formula  case  functional  shortest bond length from Sc to the ligand's carboxyl O [Å]  longest bond length from Sc to the ligand's carboxyl O [Å]  shortest bond length from Sc to water [Å]  longest bond length from Sc to water [Å]
aqueous-phase [Sc(C2O4)2(H2O)3]−  pentagonal bipyramidal, singlet, ligand bound by 4 carboxyl O; ligand, in any protonation state: oxalate  B3LYP-D4/C-PCM with no outer waters  2.099  2.168  2.214  2.246